Simulation summary

When HfZr2In (Fm-3m) is calculated with DFT-PBE, the heat of formation is -0.05 eV/atom.
We ran DFT-PBEsol on PbGa₂O₄ (Cc) ((001) biaxial strain, ε = +0.75%) and found that its theoretical band gap is 3.38 eV.
We ran DFT-PBE on Pd₂MnNiO₄ (C2/m) (constrained to the Pd₂CoNiO₄ lattice) (remark: doubtful) and found that its maximum site-projected spin moment is 2.697 μB.
When ordered In₀.₆Al₀.₄As (R3m) ((0001) biaxial strain, ε = +1%) is calculated with DFT (r2SCAN), the strain-induced change in total energy is 2.144 meV atom⁻¹ and the mean biaxial stress (tension positive) is 1.309 GPa.
When VTaNbC₃ (I4mm) is calculated with LAK, the V/N is 10.9 Å^3/atom.
When inverse perovskite Sr₃PbO is calculated with DFT-PBEsol, the heat of formation is -1.52 eV/atom.
We ran DFT (LDA) on ScAlO3 (R-3c) (at 20 GPa) and found that its theoretical band gap is 4.09 eV.
When NiRu (P4/mmm) is calculated with MACE-MPA-0 (machine-learned potential), the V/N is 12.5 Å^3/atom.
We ran DFT-PBEsol on PrN (Fm-3m) (+0.5% biaxial strain in the (001) plane) and found that its mean density of states in a window of roughly ±0.2 eV centred on E_F is 3.421 states/eV per atom, its average Fermi velocity is 0.611 10⁵ m/s, its spin polarization P close to the Fermi level is 93.51 %, its maximum site-projected spin moment is 1.687 μB, its strain-induced change in total energy is 0.545 meV atom⁻¹ and its mean biaxial stress (tension positive) is 1.412 GPa.
When RhNi₂Cu (Cmmm) is calculated with DFT (LDA), the heat of formation is 0.05 eV/atom.
We ran DFT-PBE on Ca₃PSb (Pmm2) and found that its theoretical band gap is 0.43 eV.
We ran GW (G0W0@LDA) on Al₃P₂As (P3m1) and found that its theoretical direct band gap is 2.872 eV.
We ran CHGNet 0.3.0 (machine-learned potential) on barium zinc fluoride (BaZnF₄) (Cmc2₁) (uniaxially strained by +1% along [100], zero transverse strain) and found that its strain-induced change in total energy is 0.607 meV atom⁻¹ and its uniaxial stress (tension positive) is 1.192 GPa.
When Ru₃Pt₂ (P3̄m1) (constrained to the Ru₃Ni₂ lattice) is calculated with DFT-PBEsol, the theoretical band gap is 0.00 eV.
When Ga₅Al₃Sb₃As₅ (P3m1) is calculated with PBE+D3(BJ) (remark: doubtful: it includes the strain energy of another functional's geometry), the heat of formation is -0.21 eV/atom.
We ran DFT (LDA) on WReSe2Te2 (P3m1) (remark: doubtful: it includes the strain energy of another functional's geometry) and found that its heat of formation is -0.12 eV/atom.